Calculated properties

r2SCAN+U predicts that Sc11VW12O48 (space group P2/m) has a computed band gap of 1.43 eV.

r2SCANh predicts that GaBi6Y17O36 (space group P1) has a computed band gap of 3.73 eV.